Calculations on Sn3Cu [#12] (at p = 2 GPa) with GGA-PBE yield an average DOS within approximately ±0.2 eV of the Fermi level of 0.443 states/eV per atom.

Calculations on PdTiSi2 [#31] with GGA-PBE yield an average DOS within approximately ±0.2 eV of the Fermi level of 0.420 states/eV per atom.

With TPSS, we obtain for Ti2CN [#166] an average DOS within approximately ±0.2 eV of the Fermi level of 0.328 states/eV per atom and an average Fermi velocity of 6.010 10⁵ m/s.

With r²SCAN, we obtain for HfVSe4 [P2/m] an average DOS within approximately ±0.2 eV of the Fermi level of 0.347 states/eV per atom, a spin polarisation near the Fermi level of 63.85 % and a largest single-site spin moment (m_max) of 1.411 Bohr magnetons.

Calculations on WPI [#187] (at p = 4 GPa) with PBE+D3(BJ) yield an average DOS within approximately ±0.2 eV of the Fermi level of 0.484 states/eV per atom.

Calculations on InGaPSb [R3m] (-0.8% uniaxial strain along [0001]) with WC yield an average DOS within approximately ±0.2 eV of the Fermi level of 0.151 states/eV per atom and an average Fermi velocity of 3.674 10⁵ m/s.

Calculations on CoAl3N [#160] with GGA-PBE yield an average DOS within approximately ±0.2 eV of the Fermi level of 0.678 states/eV per atom, a spin polarisation near the Fermi level of -35.89 % and a largest single-site spin moment (m_max) of 0.581 Bohr magnetons.

Calculations on BiZnPbCl [#187] with DFT-LDA yield an average DOS within approximately ±0.2 eV of the Fermi level of 0.273 states/eV per atom.

Calculations on InAg2N2I [#119] ((001)-plane biaxial strain: +1.5%, cell clamped out of plane) with vdW-DF-C09 yield an average DOS within approximately ±0.2 eV of the Fermi level of 0.360 states/eV per atom, a strain energy of 6.826 meV/atom and an average in-plane stress (tensile positive) of 3.882 GPa.

Calculations on Cr3VSi4 [#146] ((0001)-plane biaxial strain: +2.4%, cell clamped out of plane) with r²SCAN yield an average DOS within approximately ±0.2 eV of the Fermi level of 0.868 states/eV per atom.

With GGA-PBEsol, we obtain for Al2Ni [#164] (uniaxial strain ε = -2.4% along [0001]) an average DOS within approximately ±0.2 eV of the Fermi level of 0.405 states/eV per atom, a strain energy of 7.011 meV/atom and a uniaxial tensile stress (negative in compression) of -6.849 GPa.

Calculations on VTiCl6 [#162] (uniaxial strain ε = -0.8% along [0001]) with PBE+D3(BJ) yield an average DOS within approximately ±0.2 eV of the Fermi level of 0.668 states/eV per atom, a spin polarisation near the Fermi level of 74.03 %, a largest single-site spin moment (m_max) of 1.838 Bohr magnetons and a uniaxial tensile stress (negative in compression) of -0.670 GPa.

Calculations on In2AuSb3 [Imm2] with PBE+rVV10L yield an average DOS within approximately ±0.2 eV of the Fermi level of 0.453 states/eV per atom.

With PBEsol+SOC, we obtain for PbGe9 [#44] (uniaxial strain ε = -4.5% along [100]) an average DOS within approximately ±0.2 eV of the Fermi level of 0.098 states/eV per atom.

Calculations on SnMn6Ge [#123] (uniaxial strain ε = +1.5% along [100]) with GGA-PBE (remark: not the ground state) yield an average DOS within approximately ±0.2 eV of the Fermi level of 1.027 states/eV per atom, a spin polarisation near the Fermi level of -2.52 %, a largest single-site spin moment (m_max) of 2.223 Bohr magnetons, a strain energy of 1.162 meV/atom and a uniaxial tensile stress (negative in compression) of 2.200 GPa.

Calculations on an atomically thin sheet of ZrSeTe with GGA-PBE yield an average DOS within approximately ±0.2 eV of the Fermi level of 0.205 states/eV per atom and an in-plane ⟨Y_2D⟩ of 49.20 N/m.

With GGA-PBE, we obtain for In2GaY2As [#38] an average DOS within approximately ±0.2 eV of the Fermi level of 0.367 states/eV per atom.

Calculations on NiIrGe2 [#31] with GGA-PBEsol yield an average DOS within approximately ±0.2 eV of the Fermi level of 0.186 states/eV per atom.

Calculations on CrCo3Tl2Se4 [P-4m2] with DFT-LDA (remark: doubtful) yield an average DOS within approximately ±0.2 eV of the Fermi level of 0.527 states/eV per atom, a spin polarisation near the Fermi level of 39.51 % and a largest single-site spin moment (m_max) of 2.538 Bohr magnetons.

With r²SCAN, we obtain for YB6 [#221] an average DOS within approximately ±0.2 eV of the Fermi level of 0.120 states/eV per atom, an isotropic shear modulus μ (Hill approximation) of 92.83 GPa, an aggregate Young's modulus Y (VRH) of 237.7 GPa, an elastic stiffness coefficient c11 of 485.5 GPa, an elastic stiffness coefficient c12 of 27.26 GPa and an elastic stiffness coefficient c44 of 45.37 GPa. Measurements on YB6 (Pm-3m) find a Young's modulus of 383 GPa.

Calculations on Mn2SbBi [#187] with GGA-PBEsol yield an average DOS within approximately ±0.2 eV of the Fermi level of 0.545 states/eV per atom, an average Fermi velocity of 5.045 10⁵ m/s, a spin polarisation near the Fermi level of -1.31 % and a largest single-site spin moment (m_max) of 3.393 Bohr magnetons.

Calculations on AlAgCoTi [#99] ((001)-plane biaxial strain: -3.6%, cell clamped out of plane) with GGA-PBE yield an average DOS within approximately ±0.2 eV of the Fermi level of 0.869 states/eV per atom, an average Fermi velocity of 2.484 10⁵ m/s, a strain energy of 36.70 meV/atom and an average in-plane stress (tensile positive) of -12.27 GPa.

With GGA-PBE, we obtain for Pb2NbSnO6 [P4/mmm] an average DOS within approximately ±0.2 eV of the Fermi level of 0.357 states/eV per atom.

Calculations on B19 IrW [#51] with GGA-PBEsol yield an average DOS within approximately ±0.2 eV of the Fermi level of 0.603 states/eV per atom, an orientationally averaged unscreened plasma frequency of 6.681 eV and a (ρλ)_avg over directions of 7.333 10⁻¹⁶ Ω m².

With GGA-PBE, we obtain for SrBaGe6 [#225] (remark: doubtful) an average DOS within approximately ±0.2 eV of the Fermi level of 0.343 states/eV per atom.

Calculations on Al2Hf5C3 [#166] with GGA-PBEsol yield an average DOS within approximately ±0.2 eV of the Fermi level of 0.262 states/eV per atom.

With WC, we obtain for ScGe2GaTe5 [P3m1] (on the lattice of ScGe2SbTe5) an average DOS within approximately ±0.2 eV of the Fermi level of 0.371 states/eV per atom.

Calculations on rocksalt NbC with DFT-LDA yield an average DOS within approximately ±0.2 eV of the Fermi level of 0.362 states/eV per atom and an average Fermi velocity of 8.160 10⁵ m/s.

With DFT-LDA, we obtain for Ni2SiAl [#123] (with the lattice vectors of Ni2GaAl) an average DOS within approximately ±0.2 eV of the Fermi level of 0.269 states/eV per atom, an average Fermi velocity of 7.969 10⁵ m/s and a largest single-site spin moment (m_max) of 0.000 Bohr magnetons.

Calculations on In5RhCe [#123] with r²SCAN yield an average DOS within approximately ±0.2 eV of the Fermi level of 0.491 states/eV per atom, a spin polarisation near the Fermi level of 29.26 % and a largest single-site spin moment (m_max) of 0.928 Bohr magnetons. Measurements on In5RhCe (P4/mmm) find an ordered moment of 0.8 μB (for Ce, incommensurate helix, moments in a-b plane).

With PW91, we obtain for PtFe6Mn [#65] an average DOS within approximately ±0.2 eV of the Fermi level of 0.863 states/eV per atom, a spin polarisation near the Fermi level of 11.44 % and a largest single-site spin moment (m_max) of 2.624 Bohr magnetons.

With r²SCAN, we obtain for CrMoSi2 [#4] (ε_biax = -0.8% in the (001) plane) an average DOS within approximately ±0.2 eV of the Fermi level of 0.511 states/eV per atom and a spin polarisation near the Fermi level of 22.91 %.